Simulation summary

According to scalar-relativistic r²SCAN, an isolated Os⁰–Os⁰ atom pair (spin-polarized (unrestricted), lowest state found) has a net number of unpaired spins (1.6 Å apart) of 2, a net number of unpaired spins (1.8 Å apart) of 2 and a net number of unpaired spins (2 Å apart) of 4. At the scalar-relativistic LDA level, an isolated pair of neutral Ni and In atoms (lowest electronic state found, spin-unrestricted) (remark: unlike r2SCAN's) shows a net number of unpaired spins (0.35 Å apart) of 1, a net number of unpaired spins (0.45 Å apart) of 1, a net number of unpaired spins (0.5 Å apart) of 1 and a net number of unpaired spins (1.1 Å apart) of 1. At the scalar-relativistic Hartree-Fock level, an isolated pair of neutral Y and Ta atoms (lowest electronic state found, spin-unrestricted) (remark: unlike r2SCAN's) shows a net number of unpaired spins (2.2 Å apart) of 6. According to scalar-relativistic r²SCAN, an isolated Nb⁰–Ru⁰ atom pair (spin-polarized (unrestricted), lowest state found) (remark: spin-contaminated, so the true ground state's may differ) has a net number of unpaired spins (0.4 Å apart) of 1, a net number of unpaired spins (1.6 Å apart) of 1 and a net number of unpaired spins (2 Å apart) of 1. At the scalar-relativistic r²SCAN level, an isolated He⁰–Na⁰ atom pair (spin-polarized (unrestricted), lowest state found) shows a net number of unpaired spins (1.2 Å apart) of 1, a net number of unpaired spins (1.3 Å apart) of 1, a net number of unpaired spins (1.4 Å apart) of 1, a net number of unpaired spins (1.5 Å apart) of 1, a net number of unpaired spins (1.6 Å apart) of 1 and a net number of unpaired spins (1.8 Å apart) of 1. At the scalar-relativistic r²SCAN level, an isolated pair of neutral Li and V atoms (lowest electronic state found, spin-unrestricted) shows a net number of unpaired spins (2.2 Å apart) of 4. According to scalar-relativistic r²SCAN, an isolated pair of neutral B and Te atoms (lowest electronic state found, spin-unrestricted) has a net number of unpaired spins (0.15 Å apart) of 1, a net number of unpaired spins (0.2 Å apart) of 1, a net number of unpaired spins (0.25 Å apart) of 1, a net number of unpaired spins (0.3 Å apart) of 1, a net number of unpaired spins (0.35 Å apart) of 1 and a net number of unpaired spins (0.4 Å apart) of 1. At the scalar-relativistic CCSD(T) level, an isolated Mo⁰–Ru⁰ atom pair (spin-polarized (unrestricted), lowest state found) (remark: less sure, as one determinant describes the pair poorly; unlike r2SCAN's) shows a net number of unpaired spins (1.1 Å apart) of 2. According to scalar-relativistic MP2, an isolated pair of neutral Ti and Sb atoms (lowest electronic state found, spin-unrestricted) (remark: less sure, as one determinant describes the pair poorly; unlike r2SCAN's) has a net number of unpaired spins (1.8 Å apart) of 1 and a net number of unpaired spins (2 Å apart) of 3. According to scalar-relativistic Hartree-Fock, an isolated pair of neutral Li and Mn atoms (lowest electronic state found, spin-unrestricted) (remark: unlike r2SCAN's) has a net number of unpaired spins (1.1 Å apart) of 4, a net number of unpaired spins (1.2 Å apart) of 4, a net number of unpaired spins (2.2 Å apart) of 6 and a net number of unpaired spins (2.4 Å apart) of 6. According to scalar-relativistic PBE0, an isolated pair of neutral Ar and Mn atoms (lowest electronic state found, spin-unrestricted) (remark: unlike r2SCAN's) has a net number of unpaired spins (1.5 Å apart) of 5. At the scalar-relativistic ωB97M-V level, an isolated Se⁰–Ba⁰ atom pair (spin-polarized (unrestricted), lowest state found) (remark: unlike r2SCAN's) shows a net number of unpaired spins (1.4 Å apart) of 0.00. At the scalar-relativistic r²SCAN level, an isolated pair of neutral He and La atoms (lowest electronic state found, spin-unrestricted) (remark: spin-contaminated, so the true ground state's may differ) shows a net number of unpaired spins (0.1 Å apart) of 1, a net number of unpaired spins (0.125 Å apart) of 1, a net number of unpaired spins (0.4 Å apart) of 1 and a net number of unpaired spins (0.45 Å apart) of 1. At the scalar-relativistic CCSD(T) level, an isolated pair of neutral Pt and Au atoms (lowest electronic state found, spin-unrestricted) (remark: unlike r2SCAN's) shows a net number of unpaired spins (1.3 Å apart) of 3. At the scalar-relativistic r²SCAN level, an isolated Kr⁰–Ba⁰ atom pair (spin-polarized (unrestricted), lowest state found) shows a net number of unpaired spins (1.6 Å apart) of 2, a net number of unpaired spins (1.8 Å apart) of 0.00, a net number of unpaired spins (2 Å apart) of 0.00, a net number of unpaired spins (2.2 Å apart) of 0.00, a net number of unpaired spins (2.4 Å apart) of 0.00 and a net number of unpaired spins (2.6 Å apart) of 0.00. At the scalar-relativistic r²SCAN level, an isolated pair of neutral Y and Zr atoms (lowest electronic state found, spin-unrestricted) shows a net number of unpaired spins (1.3 Å apart) of 3, a net number of unpaired spins (1.4 Å apart) of 3, a net number of unpaired spins (1.5 Å apart) of 3, a net number of unpaired spins (1.6 Å apart) of 3, a net number of unpaired spins (1.8 Å apart) of 1 and a net number of unpaired spins (2 Å apart) of 1. According to scalar-relativistic r²SCAN, an isolated Ni⁰–Nb⁰ atom pair (spin-polarized (unrestricted), lowest state found) has a net number of unpaired spins (2 Å apart) of 3. At the scalar-relativistic MP2 level, an isolated Cr⁰–La⁰ atom pair (spin-polarized (unrestricted), lowest state found) (remark: unlike r2SCAN's) shows a net number of unpaired spins (0.4 Å apart) of 3 and a net number of unpaired spins (1.8 Å apart) of 1. According to scalar-relativistic Hartree-Fock, an isolated In⁰–Ba⁰ atom pair (spin-polarized (unrestricted), lowest state found) (remark: unlike r2SCAN's) has a net number of unpaired spins (0.6 Å apart) of 3, a net number of unpaired spins (0.7 Å apart) of 3, a net number of unpaired spins (0.9 Å apart) of 3, a net number of unpaired spins (1 Å apart) of 3, a net number of unpaired spins (2 Å apart) of 3 and a net number of unpaired spins (2.2 Å apart) of 3. At the scalar-relativistic LDA level, an isolated pair of neutral Si and Bi atoms (lowest electronic state found, spin-unrestricted) (remark: unlike r2SCAN's) shows a net number of unpaired spins (0.5 Å apart) of 1. At the scalar-relativistic r²SCAN level, an isolated Ca⁰–Os⁰ atom pair (spin-polarized (unrestricted), lowest state found) shows a net number of unpaired spins (0.3 Å apart) of 0.00, a net number of unpaired spins (0.35 Å apart) of 0.00, a net number of unpaired spins (0.4 Å apart) of 0.00, a net number of unpaired spins (0.45 Å apart) of 0.00, a net number of unpaired spins (0.5 Å apart) of 0.00 and a net number of unpaired spins (0.6 Å apart) of 0.00. According to scalar-relativistic r²SCAN, an isolated Y⁰–In⁰ atom pair (spin-polarized (unrestricted), lowest state found) has a net number of unpaired spins (1.3 Å apart) of 2, a net number of unpaired spins (1.4 Å apart) of 2, a net number of unpaired spins (1.5 Å apart) of 0.00, a net number of unpaired spins (1.6 Å apart) of 0.00, a net number of unpaired spins (1.8 Å apart) of 2 and a net number of unpaired spins (2 Å apart) of 2. At the scalar-relativistic r²SCAN level, an isolated Be⁰–N⁰ atom pair (spin-polarized (unrestricted), lowest state found) shows a net number of unpaired spins (1.2 Å apart) of 1. According to scalar-relativistic MP2, an isolated B⁰–V⁰ atom pair (spin-polarized (unrestricted), lowest state found) (remark: unlike r2SCAN's) has a net number of unpaired spins (0.4 Å apart) of 2, a net number of unpaired spins (0.45 Å apart) of 2, a net number of unpaired spins (0.5 Å apart) of 2, a net number of unpaired spins (0.6 Å apart) of 2, a net number of unpaired spins (0.7 Å apart) of 2 and a net number of unpaired spins (0.8 Å apart) of 2.